Relaxed structures from a DFT study of the reaction Si3H8* → SiH3SiHSiH3* + H* on Si-terminated Mo3Si(110) precovered with 3.7 PF3 per nm²

They can include metastable forms and reference structures, such as a clean host or a free molecule. Learned potentials proposed many of the starting structures, and made any amorphous part.

A slab (F15Mo48P5Si24), relaxed in rev-vdW-DF2 with the first 32 atoms held:
92
Lattice="11.9807 0 0 -3.9936 11.2955 0 0 0 25" pbc="T T F"
Si 5.99 0 6
Si 9.984 1.412 6
Si 1.997 2.824 6
Si 5.99 4.236 6
Si -1.997 5.648 6
Si 1.997 7.06 6
Si 5.99 8.472 6
Si -1.997 9.884 6
Mo 0.499 0.706 6.865
Mo 3.494 0.706 6.865
Mo -0.499 3.53 6.865
Mo 8.486 3.53 6.865
Mo 4.493 6.354 6.865
Mo 7.488 6.354 6.865
Mo 0.499 9.178 6.865
Mo 3.494 9.178 6.865
Mo 7.987 0.706 7.729
Mo 5.99 2.118 7.729
Mo 3.994 3.53 7.729
Mo 1.997 4.942 7.729
Mo 0 6.354 7.729
Mo -1.997 7.766 7.729
Mo 7.987 9.178 7.729
Mo 5.99 10.589 7.729
Mo 1.498 2.118 8.594
Mo 10.483 2.118 8.594
Mo 6.489 4.942 8.594
Mo 9.485 4.942 8.594
Mo 2.496 7.766 8.594
Mo 5.491 7.766 8.594
Mo -1.498 10.589 8.594
Mo 1.498 10.589 8.594
Si 0.009 0.003 9.446
Si 3.99 1.407 9.43
Si 8.004 2.831 9.427
Si -0.009 4.239 9.443
Si 3.994 5.666 9.427
Si 0 8.481 9.446
Si 3.999 9.876 9.443
Si 7.984 7.055 9.457
Mo 9.461 0.595 10.307
Mo 6.581 0.774 10.297
Mo 5.429 3.442 10.308
Mo 2.53 3.639 10.297
Mo 1.401 6.295 10.307
Mo -1.451 6.433 10.314
Mo -2.549 9.103 10.31
Mo 6.549 9.247 10.314
Mo 2.014 0.724 11.155
Mo 0.006 2.128 11.153
Mo 9.983 3.527 11.164
Mo 7.976 4.928 11.157
Mo 5.981 6.338 11.157
Mo 3.991 7.764 11.164
Mo 2.005 9.187 11.153
Mo 0.011 10.612 11.155
Mo 4.462 2.074 12.119
Mo 7.541 2.21 12.062
Mo 3.564 5.023 12.062
Mo 8.364 7.593 12.25
Mo -0.373 7.933 12.242
Mo 7.604 10.764 12.242
Mo 0.425 4.793 12.282
Mo 4.378 10.47 12.281
Si 6.011 0.1 12.638
Si 9.891 1.344 12.634
Si 2.084 2.876 12.637
Si -1.911 5.731 12.642
Si 1.964 6.949 12.634
Si 6.041 8.58 12.642
Si -2.061 9.793 12.627
Si 5.944 4.17 12.69
P 8.047 7.142 14.593
P -0.035 8.294 14.595
P 7.834 11.205 14.594
P 0.569 4.484 14.666
P 4.04 10.499 14.667
F 11.299 1.269 15.218
F 8.5 5.752 15.208
F 6.586 7.103 15.208
F 1.423 8.249 15.219
F 1.243 3.193 15.31
F -0.436 9.673 15.256
F 2.599 10.702 15.311
F -2.713 11.288 15.254
F -0.768 4.405 15.502
F 4.414 9.213 15.502
F 8.741 0.288 15.572
F 1.355 5.513 15.571
F -0.72 7.341 15.652
F 8.703 8.071 15.686
F 7.166 10.242 15.652
